Simulation summary

Task: estimate the r²SCAN result for Rh10SnGe5 (Pm).
Answer: formation energy -0.47 eV per atom

Task: estimate the vdW-DF2 result for tetragonal ScO₂ (I4₁/amd, tetragonal).
Answer: density of states within about 0.2 eV of the Fermi level 1.532 states/eV per atom and energy relative to the C2/m structure 318.5 meV/atom